Calculated properties

Compound & Symmetry & Case & Theory & Remark & E_vac − E_CBM [eV] & experiment \\
\hline
B4N3P & No. 166 & sheet, 2L & PBE+D3 & - & 3.16 & - \\
InGaAl2Sb4(010) surface & No. 8 & film 8.8 angstroms in thickness & DFT-PBEsol & - & 4.09 & - \\
Bi2Sb2SeTe2S3 & - & Si-for-Sb substitution (3-fold site) in a sheet, 25% Si doping & PBEsol+D3 & - & 4.83 & - \\
β-Si3N4 & P63/m & (0001) surface, 5.8 Å film & DFT-PBEsol & - & 3.90 & Si3N4 (amorphous): electron affinity 2.1 eV \\
ordered Ge0.5Si0.5O2(100) surface & No. 65 & film 15.3 angstroms in thickness & PBE0@PBE & - & 4.10 & - \\
BaSbBr(010) surface & No. 43 & film 7.7 angstroms in thickness & DFT-PBEsol & - & 2.99 & - \\
InGa2As2Sb(11-20) surface & No. 156 & film 8.5 angstroms in thickness & HSE06+D3(BJ) & doubtful: the k-points may have missed a band edge, or a crossing of bands & 3.62 & - \\
CdCl2-type MgCl2 & - & sheet, 3L & PBE+D3 & - & 2.43 & - \\